Calculated properties

2H-AlN, (Hf$_{\mathrm{Al}}$ + S$_{\mathrm{N}}$) complex, charge 0, spin 1, about C3v symmetry, nucleus: N with 3 Al at 1.84 to 1.86 Å and 1 Hf at 2.10 Å, 2.1 Å from the atom with the most spin, mean of 3 alike by HSE06 => ¹⁴N HFC principal value A$_{ii}$ (lowest in magnitude) 0.94 MHz, principal component of A(¹⁴N) with the second-largest magnitude -2.39 MHz, largest-magnitude principal value of the ¹⁴N hyperfine tensor -2.64 MHz, core-polarization contribution to the ¹⁴N isotropic hyperfine coupling constant -0.34 MHz